| Compound | Symmetry | Case | Method | Electronic DOS in a window of about ±0.2 eV centered on the Fermi energy [states/eV per atom] |
|---|---|---|---|---|
| Sc6PtTe2 | #189 | (10-10) slab, film thickness 20.1 Å | r²SCAN+SOC | 1.060 |